Simulation summary

Compound  Space group  System  Theory  Remark  Result
(-111)-oriented monoclinic HfO2 with a bare surface  -  band of the skeletal bend at Hf bonded to three Cl and two O (mixed with the antisymmetric Hf-O stretch of O bonded to three Hf; skeletal bend at Hf bonded to Cl and six O; the higher in wavenumber of 2 such; one mode per cell) at the reacting site after the step HfCl4 → HfCl3* + Cl*, lateral cell size 1.3 nm²  r2SCAN+rVV10  the product may have lower forms; less sure, as it couples to atoms that were held  proportion of the band due to the named motion 35 %
amorphous InGaZnO4 generated with a cooling rate of 3 K/ps  -  O atom (neighbours Ga at 1.89 Å (which has 3 O), In at 2.15 Å (6 O), Zn at 2.16 Å (5 O), In at 2.30 Å (6 O); 3.28 Å from the defect) at an O vacancy (charge +1; the missing O was bonded to 1 Ga and 2 Zn; nearest metals Ga at 1.8 Å, Zn at 2.1 Å, Zn at 2.1 Å, Zn at 3.2 Å and Zn at 3.5 Å)  HSE06 on r2SCAN geometries  a learned potential made the glass; this form is never the stable one in HSE06  s-projected atomic spin population (PAW sphere) 0.004 electrons; α minus β p-electron population in the atom's PAW sphere 0.046 electrons
hydroxylated α-cristobalite SiO2(101) (single silanols, 4.9 OH/nm²)  -  band of the antisymmetric Hf-Cl stretch of Cl bonded to Hf (the lower in wavenumber of 2 such; one mode per cell) at the reacting site after the step Hf-O-H* + HfCl4 → Hf-O-HfCl3* + HCl (earlier: HfCl4 binds at O-H and loses Cl as HCl, then H2O replaces the grafted group's Cl with OH, releasing HCl (three times)), lateral cell size 1.6 nm²  rev-vdW-DF2  such values missed their lab check in r2SCAN+rVV10; the product may have lower forms; less sure, as it couples to atoms that were held  harmonic vibrational frequency 302 1/cm
bare Ru(0001) slab  -  surface Ru atom (bonded to 9 Ru, and to N of the adsorbate; 0.1 Å above the adsorbate-free surface's top heavy atom; one of 4 alike) beside the adsorbed product of the step N2H4 → NH2* + NH2* (N2H4 dissociates at its N-N bond), areal coverage of 0.99 per square nanometer  RPBE ΔSCF on r2SCAN+rVV10 geometries  the product may have lower forms  Ru 3d5/2 BE (vs. EF, one-point calibration to experiment) 279.84 eV; XPS chemical shift of Ru 3d5/2 from the substrate component -0.15 eV
hydroxyl-covered monoclinic ZrO2(-111) with a bridging OH density of 4.5 × 10¹⁴ cm⁻²  -  F atom (in C2F3O2; bonded to C; one of 2 alike) of reacted CF3COOH (split into C2F3O2 (on Zr) and H (on O)), areal coverage of 0.75 per square nanometer  PBEsol ΔSCF on r2SCAN+rVV10 geometries  its lab check passed, but had no case like this; other products may be lower  F 1s binding energy (referenced to the vacuum level of the adsorbate-free surface, calibrated to one measured line) 693.45 eV
clean Ge(100)-p(2×2) with buckled dimers  -  Hf atom (in Cl3Hf; bonded to 3 Cl, and to 2 Ge of the surface) of the adsorbed product of the step HfCl4 → HfCl3* + Cl*, areal coverage of 0.78 per square nanometer  PBEsol ΔSCF on r2SCAN+rVV10 geometries  its lab check passed, but had no case like this; its calibration, in a metal, may not carry over; the product may have lower forms; less sure, as electrons probably drifted into a level that the hole pulls down; less sure for a transition metal in a compound  Hf 4f7/2 binding energy (referenced to the vacuum level of the adsorbate-free surface, calibrated to one measured line) 21.03 eV
the aqueous equilibrium [Cu(H2O)6]²⁺ + CO3²⁻ ⇌ [Cu(CO3)(H2O)4] + 2 H2O  -  ligand, in any protonation state: carbonate  PBE0-D3(BJ)/SMD//B3LYP-D4 with no outer waters  the same calculation in ωB97M-V/SMD missed its lab check; the method's mean absolute error on like measurements is 8.8 log units  log stability constant (log₁₀ K) at 25 °C 23.4
gas-phase reaction e + WOF4(AsH3) → WOF3(AsH3) + F⁺ + 2e  -  -  B2GP-PLYP-D3(BJ)//ωB97X-D3(BJ)  not checked against measurements  0 K thermochemical threshold energy 22.53 eV
gas-phase reaction AlCl2(NEtMe) → AlCl(NEtMe) + Cl  -  -  CCSD(T)//PBE0-D3(BJ)  not checked against measurements  BDE_298 492.9 kJ/mol
gas-phase dissociation InH3(PMe3) → InH2(PMe3) + H  -  -  r2SCAN-D4//ωB97X-D3(BJ)  not checked against measurements  0 K bond dissociation energy 3.00 eV
antipolar orthorhombic (Pbca) Hf0.5Zr0.5O2 with Ti on 25% of the cation sites  -  stress-free, one quasi-random Hf12Zr12Ti8O64 cell  DFT (LDA)  not checked against measurements  energy referenced to the polar Pca21 structure -10.3 meV per formula unit
disordered RuO2 layer on Ru(0001), with 3.8 OH per nm² (a model of ruthenium's native oxide)  -  bis(dimethylamino)dimethylsilane adsorbed, lateral cell area: 1.57 nm²  r2SCAN+rVV10  not checked against measurements; includes a change of the surface's moments; includes a rearrangement of the surface; one patch of a glass that a learned potential made  adsorption energy for molecular (undissociated) adsorption, negative if favorable -1.64 eV
Cu_6/TiO2(110) (rutile, clean surface)  -  not reacted with the substrate  HSE06+D3(BJ)//r2SCAN+rVV10  the same calculation in r2SCAN+rVV10 missed its lab check; the program warned about an electronic state; depends on the slab's thickness  energy of the heaped or upright form less the flat-lying form -0.22 eV
the gas-phase dissociation HfMeF⁺ → HfF⁺ + CH3  -  -  ωB97M-V//ωB97X-D3(BJ)  not checked against measurements; spin-contaminated  ΔE_diss(0 K) 3.06 eV
decomposition of surface-bound CHC(O)CF(O)O to surface-bound CHC(O)CFO and oxygen adatom on Cu(111)  -  -  harmonic transition-state theory on optB88-vdW//rev-vdW-DF2  the same calculation in rev-vdW-DF2 missed its lab check on barriers  200 °C forward rate constant, log10(k/s⁻¹) 10.1; 300 °C forward rate constant, log10(k/s⁻¹) 10.6; 400 °C forward rate constant, log10(k/s⁻¹) 11.0; log10(k_rev/s⁻¹) at 300 °C, per site at unit coverages 5.1
deprotonation of aqueous [Fe(C3H4N2)(H2O)5]³⁺ to give [Fe(C3H4N2)(OH)(H2O)4]²⁺ and H⁺  -  ligand, in any protonation state: pyrazole  r2SCAN-D4/SMD//B3LYP-D4 with 12 explicit outer waters  the same calculation in ωB97M-V/SMD missed its lab check; the method's mean absolute error on like measurements is 2.6 log units  acid dissociation constant (pKa) at 25 °C 0.1
interstitial La in fluorinated silica glass (SiOF) containing 7% F  -  net charge +1, mean of the cells  PBEsol on r2SCAN geometries  not checked against measurements; the glass is a bond-switching model; charge or spin leaves the guest in some cells; a lower path may be missing  effective migration barrier over 10 Å, measured from the lowest site 2.16 eV
gas-phase reaction Hf(NMe2)3(SMe) → Hf(NMe2)3 + SMe  -  -  a collision-limit estimate on ωB97M(2)//PBE0-D3(BJ)  not checked against measurements  log10 of an upper bound on the high-pressure rate constant in s⁻¹ at 200 °C -25.3; log10 of an upper bound on the high-pressure rate constant in s⁻¹ at 300 °C -17.6; log10 of an upper bound on the high-pressure rate constant in s⁻¹ at 400 °C -12.2
a-InGaZnO (In:Ga:Zn = 1:1:2)  -  O atom (bonded to 3 In at 2.03 to 2.13 Å), no defects, quench #1  r2SCAN with semicore states  such values missed their lab check; a learned potential made the glass  ¹⁷O NMR quadrupolar coupling parameter C_Q 5.80 MHz
HfZrO4 (hafnium zirconate)  Pc  Sb_Hf, polar orthorhombic phase, Hf and Zr in alternate (001) planes, charge -2, spin 1/2, about C1 symmetry, nucleus: O with 2 Zr at 2.04 to 2.18 Å and 1 Sb at 2.09 Å, 4.76 Å from the atom with the most spin  hybrid DFT (HSE06)  this charge is never the stable one; a lower, rearranged state exists  net p-electron spin within the atom's projector augmented-wave sphere 0.006 electrons
interlayer of sulfur (8.1 atoms/nm²) sandwiched between two (111) surfaces of L1_2-ordered Al3Sc  -  stack order bottom → top, close-packed atomic rows parallel, both electrodes aligned  LAK + Landauer transport  the same calculation in r2SCAN missed its lab check on sharp joins of pure metals; an idealized interface  area-normalized resistance 2.43 fΩ m²; mean electron reflectance 56.8 %; Landauer G/A 0.2333 ×10¹⁵ S/m²
zinc-blende GaAs  F-43m  B migration by the vacancy mechanism, path: the lowest for long-range travel, on Ga's site, paired with a vacancy of Ga, charge -3  DFT-PBEsol  the same calculation in r2SCAN missed its lab check  lowest principal value of the migration dipole tensor, P_saddle − ⟨P_ground⟩ with the ground state averaged over its orientations (positive when it dilates the lattice) 1.7 eV; second-largest eigenvalue of the migration dipole tensor P_sad − ⟨Pgs⟩, ground state averaged over its orientations, positive sign for dilation 2.3 eV; ΔP_max, largest principal elastic dipole of the transition state after subtracting the orientation-averaged ground-state dipole (positive for dilatation of the crystal) 9.1 eV
Si0.5Ge0.5(100)-(2×1), with one H on each dimer atom  -  reaction Si-H* + Ge2H6 → Si-GeH2(GeH3)* + H2, 1.22 nm² cell, gas at 10 Pa  transition-state theory on HSE06-D3(BJ)//r2SCAN+rVV10  r2SCAN+rVV10 missed its lab check on sticking probabilities; one random arrangement of the alloy; with estimated vibrations  base-10 logarithm of the unimolecular rate constant from the adsorbed state in s⁻¹ at 250 °C -7.8
Fe(CO)4 + F⁻ channel of DEA to gaseous FeF(CO)4  -  -  PBE0-D3(BJ)//ωB97X-D3(BJ)  not checked against measurements; a ground state's spin is unsure  0 K thermochemical threshold energy 0.43 eV
short-circuited metal-ferroelectric-metal capacitor of P4mm PbTiO3(001) with SrO-terminated SrRuO3(001) as the metal  -  17 cation layers, TiO2-terminated, -1% biaxial strain, cubic perovskite SrRuO3 strained to match the film, abrupt interfaces, single domain, layers numbered from the interface the polarization points away from  r2SCAN+rVV10  not checked against measurements  DOS at the Fermi level in cation layer 7 2.2e-07 per eV per cation; DOS at the Fermi level in cation layer 8 2e-07 per eV per cation; DOS at the Fermi level in cation layer 9 2.8e-07 per eV per cation; DOS at the Fermi level in cation layer 10 1.7e-06 per eV per cation; DOS at the Fermi level in cation layer 11 5.1e-06 per eV per cation; DOS at the Fermi level in cation layer 12 1.6e-05 per eV per cation
the gas-phase protolysis BCl3 + HI → BCl2I + HCl  -  -  transition-state theory with Eckart tunneling on ωB97M-V//ωB97X-D3(BJ)  this method missed its lab check on rates  log₁₀ reaction probability per collision (100 °C, high-pressure limit) -18.8; log₁₀ reaction probability per collision (200 °C, high-pressure limit) -15.5; log₁₀ reaction probability per collision (300 °C, high-pressure limit) -13.4; log₁₀ reaction probability per collision (400 °C, high-pressure limit) -11.8
3R-moly disulfide  -  Hf_Mo, Δμi = 0 for all elements, relative to the elemental phases  hybrid DFT (HSE06)  a hybrid suits this metal reservoir poorly; not checked against measurements  defect formation energy at mid-gap -1.20 eV; most stable charge state with the Fermi level at midgap -2 e; energy of formation for net charge -1 with the electron chemical potential at the VBM -0.41 eV; energy of formation for net charge -2 with the electron chemical potential at the VBM 0.14 eV
amorphous Al2O3 with 7.2 OH/nm²  -  MoO2Cl2 adsorbed on a full inhibitor layer of butylphosphonic acid (bound by BuPO3H2 + OH* → PC4H10O3* + H2O; 5.4 per nm²), less one molecule per cell,, lateral cell area: 1.11 nm²  HSE06-D3(BJ)//r2SCAN+rVV10  not checked against measurements; includes a rearrangement of the surface; one patch of a glass that a learned potential made; the reference layer relaxed to a lower form; the slab has a lower form  adsorption energy for molecular (undissociated) adsorption, negative if favorable -1.22 eV
TiN (100), bare  -  bis(ethylcyclopentadienyl)ruthenium adsorbed on a full inhibitor layer of trichloro(propyl)silane (bound by Si(nPr)Cl3 → SiC3H7Cl2* + Cl*; 1.7 per nm²), 1.78 nm² slab cell, gas phase at 10 Pa  transition-state theory on rev-vdW-DF2//r2SCAN+rVV10  not checked against measurements; with estimated vibrations  log10(θ) at adsorption-desorption equilibrium for the intact molecule, 250 °C, reactions ignored -7.5
Br/Si(001)-(2×1)  -  neutral C atom on Si's site, 2.36 nm² slab cell  r2SCAN+rVV10  -  average C–host bond length for C in the sixth atomic layer 2.01 Å; mean length of the C atom's bonds to the host (in the ninth atomic layer) 2.01 Å
a-InGaZnO (In:Ga:Zn = 1:1:4)  -  Ga atom (bonded to 4 O; 3.82 Å from the defect) at an O vacancy (charge +2; the missing O was bonded to 2 In and 2 Zn; nearest metals Zn at 2.4 Å, In at 2.4 Å, In at 2.4 Å, Zn at 2.9 Å and Zn at 3.4 Å)  HSE06 on r2SCAN geometries  such values missed their lab check; a learned potential made the glass  ⁷¹Ga quadrupolar coupling constant C_Q -9.9 MHz
AlN (aluminium nitride)  -  Ag_Al, -2 charge state, 1 × 10²⁰ defects per cm³, excluding scattering by free carriers, isotropic average  r2SCAN + T-matrix and Boltzmann transport  this method missed its lab check on dopants that give free carriers; the defect's scattering is probably a little low  κph at 300 K for a 20 nm phonon-boundary scattering length 27.1 W/m·K; κph at 300 K for a 100 nm phonon-boundary scattering length 54.6 W/m·K; κph at 300 K for a 1000 nm phonon-boundary scattering length 82.8 W/m·K